formula & space group & functional & computed band gap E$_g$ [eV] \\
\hline
Pt2Cu3Al3 & P-62m & HSE12s & 0.00 \\